[HSE06 on r2SCAN geometries] low-density a-InGaZnO4 (ρ = 5.24 g/cm³), O atom (bonded to 1 In and 2 Ga; 2.88 Å from the defect) at an O vacancy holding one H (charge -1; as H on metal; the missing O was bonded to 2 In and 1 Ga; nearest metals Ga at 1.8 Å, In at 2.2 Å, In at 2.5 Å, Ga at 3.2 Å and In at 3.5 Å) (remark: such values missed their lab check; a learned potential made the glass; metals trap two of the electrons, and in HSE06 such forms are almost never as stable as charge +1; includes a lasting rearrangement of the glass): ¹⁷O C_Q = 5.34 MHz